## α-cristobalite GeO2 [P41212], (101) surface, ending in O over O and Ge, from the bulk band edges
DFT-HSE06 results
ionization potential: 9.65 eV

## CdRb<sub>4</sub>Br<sub>6</sub> [R-3c], (10-11) slab, Rb termination above Br, from the bulk band edges
DFT-HSE06 results
ionization potential: 6.75 eV

## C<sub>2</sub>H<sub>10</sub>AlB<sub>5</sub>N<sub>2</sub>O<sub>10</sub> [Pc], (100) slab, O termination above BO, from the bulk band edges
r2SCAN+rVV10 results
ionization potential: 8.70 eV

## VGaMg<sub>2</sub>N<sub>4</sub> [Pmn2<sub>1</sub>], (100) slab, a half-occupied layer of Mg<sub>2</sub>N<sub>2</sub> termination above GaVN<sub>2</sub>, Mg<sub>2</sub>N<sub>2</sub> and GaVN<sub>2</sub>, from the bulk band edges
DFT-HSE06 results
ionization potential: 5.29 eV